Simulation summary

compound; symmetry; functional; remark; mixing energy relative to Bi₂TaNbO₈ and Al₂TaNbO₈ in the P2 structure [meV per atom]
AlBiNbO₈Ta; No. 3; MACE-MPA-0+D3(BJ) (machine-learned potential); doubtful: the cell and its end members may not have kept one structure; 80.69